Computed values

Q: What does r²SCAN give for monoclinic lanthanum tantalate [P2₁/c, monoclinic]?
A: The effective mass of electrons is 0.71 m₀.

Task: estimate the r²SCAN result for rhombohedral Ga2 H8 K1 Li1 [R3̄, rhombohedral].
Answer: energy separation between the two highest valence bands 0.14 eV

Q: What does r²SCAN give for rhombohedral Fe1 Ru3 Sc2 [R3̄m, rhombohedral]?
A: The electric field gradient V_zz at Ru is 3.37 ×10²¹ V/m², the η of the EFG at Ru is 0.50, the magnitude of the Ru quadrupole coupling constant is 37.4 MHz and the frequency of the uppermost Ru NQR line is 10.7 MHz.

Task: estimate the r²SCAN result for cubic Co4 Ga1 Hf1 [F4̄3m, cubic].
Answer: unscreened plasma frequency 3.47 eV, root-mean-square Fermi velocity 1.97 ×10⁵ m/s, ρ_0 × λ 8.62 ×10⁻¹⁶ Ω m² and transport spin polarisation -5 %

Task: estimate the r²SCAN result for Y3Zn3Al [C2/m].
Answer: N_4d(E_F) of Y in states/(eV·Y atom) 1.40, N_3d(E_F) of Zn in states/(eV·Zn atom) 0.016 and N_3p(E_F) of Al in states/(eV·Al atom) 0.34

Task: estimate the r²SCAN result for monoclinic Cl1 P5 Sc6 [C2/m, monoclinic].
Answer: distance between the nearest scandium and phosphorus atoms 2.54 angstrom and distance between the nearest scandium and chlorine atoms 2.79 angstrom

Task: estimate the r²SCAN result for hexagonal Gd1 Hg3 [P6₃/mmc, hexagonal].
Answer: calculated band gap with SOC 0.00 eV

Task: estimate the r²SCAN+U shifted to the HSE06 gap result for orthorhombic Co1 O5 Sn2 [Cmcm, orthorhombic].
Answer: refractive index n along [100] at λ = 589 nm 1.93, refractive index for 589 nm light polarised parallel to the b-axis 1.99 and n_c(589 nm) 1.99